Computed values

## Au<sub>8</sub>Rh (space group #139)
r²SCAN results
mean atomic volume: 17.1 Å^3/atom